Calculated properties

formula & symmetry & case & theory & remark & result \\
\hline
diamond cubic Si & Fd$\bar{3}$m & substitutional chromium impurity, charge -1, spin 3/2, about C3v symmetry, nucleus: Si with 4 Si at 2.32 to 2.36 Å, 3.8 Å from the atom with the most spin, mean of 3 alike & HSE06 & - & net spin on the atom (in its Voronoi cell) -0.001 electrons; net s spin on the atom (in its PAW sphere) 0.001 electrons; net p spin on the atom (in its PAW sphere) -0.004 electrons; net d spin on the atom (in its PAW sphere) 0.001 electrons \\
4H-SiC & P6$_{3}$mc & oxygen–oxygen complex (O$_{\mathrm{C}}$–O$_{\mathrm{i}}$), 4H polytype, charge +1, spin 1/2, on the hexagonal site of C, about Cs symmetry, nucleus: Si with 3 C at 1.87 to 1.89 Å, with the most spin & PBEsol on HSE06 geometries & this charge is never the stable one & net spin on the atom (in its Voronoi cell) 0.393 electrons \\
Si2N2O & Cmc21 & B on Si's site next to interstitial H, charge +1, spin 1/2, about C1 symmetry, nucleus: Si with 1 O at 1.61 Å and 3 N at 1.69 to 1.80 Å, 1.8 Å from the atom with the most spin & r2SCAN on HSE06 geometries & - & net spin on the atom (in its Voronoi cell) -0.005 electrons \\
zinc-blende Si$_{0.5}$Ge$_{0.5}$ & - & missing germanium atom, an ordered alloy, charge -2, spin 1, about D2d symmetry, nucleus: Ge with 4 Si at 2.40 to 2.41 Å, 6.26 Å from the atom with the most spin, mean of 8 alike & HSE06 & a lower, rearranged state exists; the state is in doubt & net spin on the atom (in its Voronoi cell) 0.006 electrons; net p spin on the atom (in its PAW sphere) 0.003 electrons \\